| crystal | space group | theory | result |
|---|---|---|---|
| HgIn₂NpCl₆ | R3, #146 | r2SCAN+U | 5f orbital population per Np atom (occupied states) 3.8; centre of gravity of the occupied Np 5f states with respect to the top of the valence band -1.80 eV; 3p orbital population per Cl atom (occupied states) 5.3; centre of gravity of the occupied Cl 3p states with respect to the top of the valence band -2.72 eV |
| BaMg₂Zr₂O₇ | I4/mmm, #139 | r2SCAN | band-gap shift per unit pressure 14.5 meV/GPa; computed band gap volume deformation potential -2.25 eV; computed logarithmic volume derivative of the minimum direct bandgap -1.33 eV; bulk modulus of elasticity 155 GPa |
| Ti6SiAs2 | P-62m | r2SCAN | optical dielectric constant (real part, 633 nm) -8.9; Im(ε) at 633 nm 21 |
| NaThON | R3̄m, #166 | r2SCAN | ΔHf -2.09 eV/atom |
| Sc₂V₄Co₃C₃ | C2/c, #15 | r2SCAN | product of resistivity and electron mean free path along the least favourable axis 89.5 ×10⁻¹⁶ Ω m² |
| WMoTeSe₃ | P6̄m2, #187 | r2SCAN+rVV10 | elastic stiffness constant C11 180 GPa; elastic stiffness constant C12 40.3 GPa; elastic stiffness constant C13 11.2 GPa; elastic stiffness constant C33 47.3 GPa; elastic stiffness constant C44 16.2 GPa |
| CaLaAuTe₃ | Cmcm, #63 | r2SCAN+rVV10 | average QTAIM charge of Ca 1.50 e; average QTAIM charge of La 1.72 e; average QTAIM charge of Au -0.48 e; average QTAIM charge of Te -0.91 e |
| Fe₃OF₅ | C2/m, #12 | r2SCAN+U | splitting between the top valence band and the next same-spin band 0.16 eV; absolute energy difference between the majority- and minority-spin VBMs 0.57 eV |
| Na2TlGaSe4 | I-42m | r2SCAN+rVV10 | gallium electric field gradient (Vzz) -0.74 ×10²¹ V/m²; (Vxx − Vyy)/Vzz at the Ga site 0.00; size of the Ga NMR quadrupolar coupling CQ 3.04 MHz; highest NQR transition frequency for Ga 1.52 MHz; selenium electric field gradient (Vzz) -25.0 ×10²¹ V/m²; (Vxx − Vyy)/Vzz at the Se site 0.53 |
| Ti₄WRu₅ | P4/mmm, #123 | r2SCAN | shortest Ti–Ru bond length 2.63 angstrom; shortest W–Ru bond length 2.73 angstrom |
| C₂₂H₁₂N₂O₂S | P1̄, #2 | r2SCAN+rVV10 | electron m* (∥ a) 3.1 m0; me* at 9° from b 33 m0 |
| Sc₃HfCu₂ | P4mm, #99 | r2SCAN | magnetic polarization J 0.15 T; P(EF) 28 % |
| LaCrAl₅ | P4/mmm, #123 | r2SCAN | spectral extent of optical hyperbolicity 0.14 eV; mean imaginary dielectric constant ε₂ due to interband transitions at wavelengths of 800 to 2500 nm 36 |
| Ni₅Rh₆Cu | Immm, #71 | r2SCAN | magnetic polarization J 0.78 T; P(EF) -48 % |
| SrScCu₂ | P4/mmm, #123 | r2SCAN | unscreened Drude plasma energy 4.48 eV; lowest of the three principal unscreened plasma energies 3.81 eV; lowest-energy plasmon 11.17 eV; plasmonic figure of merit −ε′/ε″ at 633 nm 0.01; solar absorptivity of the opaque material 42 %; daylight transmission at 10 nm thickness 41 % |
| Ag₉AlS₆ | P1, #1 | r2SCAN | Pugh's ratio B/G 5.34; P-wave velocity VP 3.55 km s⁻¹; transverse wave speed cT 1.38 km s⁻¹; average sound velocity 1.56 km s⁻¹; Debye characteristic temperature 172 K; glass limit of κ_lat 0.48 W m-1 K-1 |
| NbMnP | Pnma, #62 | r2SCAN | rigidity modulus 119 GPa; tensile modulus 293 GPa; Poisson's ratio σ 0.23; density 7.34 g/cm3; bulk modulus of elasticity 181 GPa; universal anisotropy index A^U 0.30 |
| SrAuIn₄ | Cmcm, #63 | r2SCAN | R(450 nm) 67 %; R(550 nm) 68 %; R(633 nm) 71 %; R(650 nm) 72 % |
| Rb5H4At | C2/m | r2SCAN+rVV10 | V/N 32.4 Å3/atom |
| ordered AgGa₀.₅Al₀.₅ | Pmm2, #25 | r2SCAN | bulk modulus B 95 GPa |
| Tl₃PaS₄ | Cmmm, #65 | r2SCAN+rVV10 | average atomic basin volume of thallium from Bader analysis 30.7 Å3; average atomic basin volume of protactinium from Bader analysis 19.3 Å3; average atomic basin volume of sulfur from Bader analysis 28.5 Å3 |
| ScInSeS | R3m | r2SCAN | effective mass of conduction electrons within the a–b plane 0.54 m0; me* along c 0.55 m0 |
| Ti₅Ir₄Cu | P4/mmm, #123 | r2SCAN | imaginary part of the dielectric constant due to interband transitions at 3 eV 20; imaginary part of the dielectric constant due to interband transitions at 5 eV 15 |
| Rb₅Tc₂O₆ | C2/c, #15 | r2SCAN | V/N 21.2 Å3/atom |